First-principles data

According to HSE06 hybrid DFT, orthorhombic ordered Na1.75Li0.25O [Imm2] has an avg. distance from Na to its 3 NNs of 2.275 angstrom.